Q: What does PET-MAD-S 1.6 (machine-learned potential) give for LuPtSi (Fdd2)?
A: The average volume per atom is 18.9 A^3/atom.

Q: What does r2SCAN give for substitutional Zr on the Ca site (Zr_Ca) in BaCaMg (C2/m) (1 out of 12)?
A: The density of electronic states g(E) within roughly 0.4 eV on either side of the Fermi level is 1.220 states/eV per atom.

Q: What does HSE06 give for a (110)-oriented Ca₂Ag surface (Pnma) (7.1 Å thick film)?
A: The work function Φ is 2.95 eV.

Task: estimate the HSE12 result for the (100) surface of Sr2Cu2CoO2S2 (I4/mmm) (7.6 Å film).
Answer: maximum site-projected spin moment 2.581 μ_B